Li6AtBr5 [C2/m]; r2SCAN; electron density of states mass: 0.34 m_e; effective density of conduction states at 300 K: 5e+18 per cm³; distance to the next conduction band: 0.61 eV; hole mass: 1.0 m_e; hole density of states mass: 1.6 m_e; effective density of valence states at 300 K: 4.9e+19 per cm³
FeSeO3F [P21/c, monoclinic]; r2SCAN+U; electron density of states mass: 21 m_e; effective density of conduction states at 300 K: 2.4e+21 per cm³; distance to the next conduction band of its spin: 0.00 eV; hole mass: 11 m_e; hole density of states mass: 15 m_e; effective density of valence states at 300 K: 1.4e+21 per cm³
CuC8H16S4Br [I4, tetragonal]; r2SCAN+rVV10; electron density of states mass: 2.2 m_e; effective density of conduction states at 300 K: 8.2e+19 per cm³; distance to the next conduction band: 0.47 eV; hole mass: 23 m_e; hole density of states mass: 18 m_e; effective density of valence states at 300 K: 2e+21 per cm³
mercury zinc palladium fluoride HgZnPdF6 [P-31c, trigonal]; r2SCAN; electron density of states mass: 0.48 m_e; effective density of conduction states at 300 K: 8.3e+18 per cm³; distance to the next conduction band of its spin: 0.69 eV; hole mass: 14 m_e; hole density of states mass: 15 m_e; effective density of valence states at 300 K: 1.4e+21 per cm³
MnH2CPO6 [C2/m, monoclinic]; r2SCAN+U; electron density of states mass: 20 m_e; effective density of conduction states at 300 K: 2.3e+21 per cm³; distance to the next conduction band of its spin: 0.00 eV; hole mass: 28 m_e; hole density of states mass: 17 m_e; effective density of valence states at 300 K: 1.7e+21 per cm³
CsRbEu2Sb2 [P4mm]; r2SCAN+rVV10; electron density of states mass: 0.51 m_e; effective density of conduction states at 300 K: 9.1e+18 per cm³; distance to the next conduction band of its spin: 0.23 eV; distance to the conduction bottom of the other spin: 0.46 eV; hole mass: 45 m_e; hole density of states mass: 35 m_e
C10H18N4O6 [P-1, triclinic]; r2SCAN+rVV10; electron density of states mass: 9.8 m_e; effective density of conduction states at 300 K: 7.7e+20 per cm³; distance to the next conduction band: 0.01 eV; hole mass: 15 m_e; hole density of states mass: 8.8 m_e; effective density of valence states at 300 K: 6.6e+20 per cm³
Rb3La2CeO6 [C2/m]; r2SCAN+U; electron density of states mass: 1.0 m_e; effective density of conduction states at 300 K: 2.7e+19 per cm³; distance to the next conduction band of its spin: 0.60 eV; distance to the conduction bottom of the other spin: 0.05 eV; hole density of states mass: 19 m_e; effective density of valence states at 300 K: 2.1e+21 per cm³
Li2PbSiSe2S2 [C2]; r2SCAN; electron density of states mass: 1.6 m_e; effective density of conduction states at 300 K: 5.2e+19 per cm³; distance to the next conduction band: 0.53 eV; hole mass: 0.64 m_e; hole density of states mass: 1.3 m_e; effective density of valence states at 300 K: 3.8e+19 per cm³
BaSbS2F [P4/nmm]; r2SCAN; electron density of states mass: 1.1 m_e; effective density of conduction states at 300 K: 3.1e+19 per cm³; distance to the next conduction band: 0.00 eV; hole mass: 0.14 m_e; hole density of states mass: 0.97 m_e; effective density of valence states at 300 K: 2.4e+19 per cm³
In2ZnTeS3 [P1, triclinic]; r2SCAN+rVV10; electron density of states mass: 0.19 m_e; effective density of conduction states at 300 K: 2.1e+18 per cm³; distance to the next conduction band: 1.29 eV; hole mass: 0.53 m_e; hole density of states mass: 0.93 m_e; effective density of valence states at 300 K: 2.3e+19 per cm³
SrZnHf2N4 [Cmcm]; r2SCAN; electron density of states mass: 0.70 m_e; effective density of conduction states at 300 K: 1.5e+19 per cm³; distance to the next conduction band: 0.21 eV; hole mass: 0.78 m_e; hole density of states mass: 0.83 m_e; effective density of valence states at 300 K: 1.9e+19 per cm³
TlGa(SeO4)2 [C2/m]; r2SCAN; electron density of states mass: 0.57 m_e; effective density of conduction states at 300 K: 1.1e+19 per cm³; distance to the next conduction band: 1.31 eV; hole mass: 4.2 m_e; hole density of states mass: 9.0 m_e; effective density of valence states at 300 K: 6.7e+20 per cm³
KScSe2O6 [P63mc, hexagonal]; r2SCAN; electron density of states mass: 3.2 m_e; effective density of conduction states at 300 K: 1.4e+20 per cm³; distance to the next conduction band: 0.00 eV; hole mass: 2.9 m_e; hole density of states mass: 4.1 m_e; effective density of valence states at 300 K: 2.1e+20 per cm³
mercury tin fluoride HgSnF6 [R-3, rhombohedral]; r2SCAN; electron density of states mass: 0.53 m_e; effective density of conduction states at 300 K: 9.8e+18 per cm³; distance to the next conduction band: 4.91 eV; hole mass: 3.5 m_e; hole density of states mass: 14 m_e; effective density of valence states at 300 K: 1.3e+21 per cm³
LuKP2S6 [P-1, triclinic]; r2SCAN; electron density of states mass: 2.4 m_e; effective density of conduction states at 300 K: 9.1e+19 per cm³; distance to the next conduction band: 0.32 eV; hole mass: 2.0 m_e; hole density of states mass: 3.7 m_e; effective density of valence states at 300 K: 1.8e+20 per cm³
Ca4AsS2Br [I4/mmm, tetragonal]; r2SCAN+rVV10; electron density of states mass: 0.58 m_e; effective density of conduction states at 300 K: 1.1e+19 per cm³; distance to the next conduction band: 0.00 eV; hole mass: 0.71 m_e; hole density of states mass: 1.1 m_e; effective density of valence states at 300 K: 3.1e+19 per cm³
AlBaBrCl4 [C2/m, monoclinic]; r2SCAN+rVV10; electron density of states mass: 0.53 m_e; effective density of conduction states at 300 K: 9.7e+18 per cm³; distance to the next conduction band: 0.59 eV; hole mass: 5.6 m_e; hole density of states mass: 10 m_e; effective density of valence states at 300 K: 8e+20 per cm³
bismuth uranium oxide Bi6UO12 [R-3, rhombohedral]; r2SCAN; electron density of states mass: 32 m_e; effective density of conduction states at 300 K: 4.6e+21 per cm³; distance to the next conduction band: 0.58 eV; hole mass: 1.6 m_e; hole density of states mass: 4.3 m_e; effective density of valence states at 300 K: 2.3e+20 per cm³
α-TeO2 [P41212]; r2SCAN; electron density of states mass: 2.7 m_e; effective density of conduction states at 300 K: 1.1e+20 per cm³; distance to the next conduction band: 0.71 eV; hole mass: 2.4 m_e; hole density of states mass: 6.8 m_e; effective density of valence states at 300 K: 4.4e+20 per cm³
C13H14BN3O [P1, triclinic]; r2SCAN+rVV10; electron density of states mass: 3.8 m_e; effective density of conduction states at 300 K: 1.9e+20 per cm³; distance to the next conduction band: 0.15 eV; hole mass: 36 m_e; hole density of states mass: 19 m_e; effective density of valence states at 300 K: 2.1e+21 per cm³
Ag2SiTe3 [Cc, monoclinic]; r2SCAN+rVV10; electron density of states mass: 0.13 m_e; effective density of conduction states at 300 K: 1.1e+18 per cm³; distance to the next conduction band: 0.58 eV; hole mass: 0.50 m_e; hole density of states mass: 1.2 m_e; effective density of valence states at 300 K: 3.1e+19 per cm³
silver rhodium neptunium sulfide Ag3Rh2NpS6 [C2/m, monoclinic]; r2SCAN; electron density of states mass: 1.1 m_e; effective density of conduction states at 300 K: 2.9e+19 per cm³; distance to the next conduction band of its spin: 0.08 eV; hole mass: 1.2 m_e; hole density of states mass: 1.1 m_e; effective density of valence states at 300 K: 3e+19 per cm³
RbCs2SeF [P4/mmm, tetragonal]; r2SCAN+rVV10; electron density of states mass: 0.33 m_e; effective density of conduction states at 300 K: 4.7e+18 per cm³; distance to the next conduction band: 0.66 eV; hole mass: 1.2 m_e; hole density of states mass: 1.2 m_e; effective density of valence states at 300 K: 3.3e+19 per cm³